- the gas-phase reaction YCl3(C2H4) → YCl3 + C2H4: ωB97M-V//PBE0-D3(BJ) (remark: not checked against measurements) bond dissociation enthalpy, ΔH_298 76.3 kJ/mol, reaction free energy at 298 K and 1 bar 40 kJ/mol, reaction free energy at 500 K and 1 bar 13 kJ/mol, reaction free energy at 700 K and 1 bar -14 kJ/mol
- gas-phase reaction AuMe(NH3) → AuMe + NH3: r2SCAN-D4//PBE0-D3(BJ) (remark: this method missed its lab check) bond dissociation enthalpy, ΔH_298 122.5 kJ/mol
- gas-phase reaction Rh(Me-amd)(C2H4)2 → Rh(Me-amd)(C2H4) + C2H4, Me-amd: N,N'-dimethylacetamidinato: PBE0-D3(BJ) (remark: not checked against measurements) bond dissociation enthalpy, ΔH_298 162.0 kJ/mol, ΔrS(298 K, 1 bar) 167 J/(mol K)
- gas-phase reaction Ag(hfac)(NMe3) → Ag(hfac) + NMe3, hfac: hexafluoroacetylacetonato: PBE0-D3(BJ) (remark: not checked against measurements) bond dissociation enthalpy, ΔH_298 111.5 kJ/mol, ΔrS(298 K, 1 bar) 157 J/(mol K)
- gas-phase reaction Ta(NEt)(OEt)3 → Ta(NEt)(OEt)2 + OEt: PBE0-D3(BJ) (remark: not checked against measurements) bond dissociation enthalpy, ΔH_298 452.9 kJ/mol, ΔrS(298 K, 1 bar) 206 J/(mol K)
- gas-phase reaction SiHCl3 → SiHCl2 + Cl: ωB97M(2)//PBE0-D3(BJ) bond dissociation enthalpy, ΔH_298 463.4 kJ/mol
- gas-phase reaction Zr(vinyl)(OMe)3 → Zr(OMe)3 + vinyl: r2SCAN-D4//PBE0-D3(BJ) (remark: not checked against measurements) bond dissociation enthalpy, ΔH_298 308.0 kJ/mol
- the gas-phase reaction SiCl3(OH) → SiCl3 + OH: ωB97M-V//PBE0-D3(BJ) (remark: not checked against measurements) bond dissociation enthalpy, ΔH_298 542.3 kJ/mol, reaction free energy at 298 K and 1 bar 497 kJ/mol, reaction free energy at 500 K and 1 bar 466 kJ/mol, reaction free energy at 700 K and 1 bar 436 kJ/mol
- gas-phase reaction BCl2(NHiPr) → BCl2 + NHiPr: ωB97M-V//PBE0-D3(BJ) (remark: not checked against measurements) bond dissociation enthalpy, ΔH_298 557.6 kJ/mol, reaction free energy at 298 K and 1 bar 499 kJ/mol, reaction free energy at 500 K and 1 bar 458 kJ/mol, reaction free energy at 700 K and 1 bar 417 kJ/mol
- gas-phase reaction GaCpMe2 → GaCpMe + Me: ωB97M(2)//PBE0-D3(BJ) (remark: not checked against measurements) bond dissociation enthalpy, ΔH_298 312.0 kJ/mol
- gas-phase reaction SnFCl3 → SnCl3 + F: CCSD(T)//PBE0-D3(BJ) bond dissociation enthalpy, ΔH_298 452.5 kJ/mol
- gas-phase reaction GaMe3(AsH3) → GaMe3 + AsH3: ωB97M(2)//PBE0-D3(BJ) (remark: this method missed its lab check) bond dissociation enthalpy, ΔH_298 22.7 kJ/mol
- gas-phase reaction Pt(dmp)2 → Pt(dmp) + dmp, dmp: 3-dimethylaminopropyl: ωB97M(2)//PBE0-D3(BJ) (remark: not checked against measurements) bond dissociation enthalpy, ΔH_298 448.1 kJ/mol
- gas-phase reaction LaCp2(NMe2) → LaCp2 + NMe2: ωB97M(2)//PBE0-D3(BJ) (remark: not checked against measurements) bond dissociation enthalpy, ΔH_298 339.2 kJ/mol
- gas-phase reaction V(NtBu)Me3 → V(NtBu)Me2 + Me: ωB97M(2)//PBE0-D3(BJ) bond dissociation enthalpy, ΔH_298 270.7 kJ/mol
- gas-phase reaction CaI2 → CaI + I: ωB97M-V//PBE0-D3(BJ) (remark: not checked against measurements) bond dissociation enthalpy, ΔH_298 353.2 kJ/mol, reaction free energy at 298 K and 1 bar 317 kJ/mol, reaction free energy at 500 K and 1 bar 290 kJ/mol, reaction free energy at 700 K and 1 bar 263 kJ/mol
- the gas-phase reaction Ge2H6 → GeH2(GeH3) + H: ωB97M-V//PBE0-D3(BJ) bond dissociation enthalpy, ΔH_298 341.4 kJ/mol, reaction free energy at 298 K and 1 bar 302 kJ/mol, reaction free energy at 500 K and 1 bar 274 kJ/mol, reaction free energy at 700 K and 1 bar 246 kJ/mol
- gas-phase reaction GaEt3(C2H4) → GaEt3 + C2H4: CCSD(T)//PBE0-D3(BJ) (remark: a ligand is only loosely held) bond dissociation enthalpy, ΔH_298 25.8 kJ/mol
- the gas-phase reaction Ti(SH)4 → Ti(SH)3 + SH: ωB97M(2)//PBE0-D3(BJ) (remark: not checked against measurements) bond dissociation enthalpy, ΔH_298 312.2 kJ/mol
- gas-phase reaction In(CF3)Cl2 → In(CF3)Cl + Cl: ωB97M-V//PBE0-D3(BJ) (remark: not checked against measurements) bond dissociation enthalpy, ΔH_298 370.3 kJ/mol, reaction free energy at 298 K and 1 bar 332 kJ/mol, reaction free energy at 500 K and 1 bar 305 kJ/mol, reaction free energy at 700 K and 1 bar 277 kJ/mol
- gas-phase reaction Ge(OSiMe3)4 → Ge(OSiMe3)3 + OSiMe3: PBE0-D3(BJ) (remark: not checked against measurements) bond dissociation enthalpy, ΔH_298 452.7 kJ/mol, ΔrS(298 K, 1 bar) 204 J/(mol K)
- the gas-phase reaction ZnMe(OMe) → ZnMe + OMe: r2SCAN-D4//PBE0-D3(BJ) (remark: not checked against measurements) bond dissociation enthalpy, ΔH_298 340.4 kJ/mol
- gas-phase reaction SeH(NCO) → SeH + NCO: CCSD(T)//PBE0-D3(BJ) (remark: not checked against measurements) bond dissociation enthalpy, ΔH_298 239.3 kJ/mol
- gas-phase reaction Ga(OtBu)3 → Ga(OtBu)2 + OtBu: ωB97M-V//PBE0-D3(BJ) (remark: not checked against measurements) bond dissociation enthalpy, ΔH_298 381.8 kJ/mol, reaction free energy at 298 K and 1 bar 319 kJ/mol, reaction free energy at 500 K and 1 bar 274 kJ/mol, reaction free energy at 700 K and 1 bar 229 kJ/mol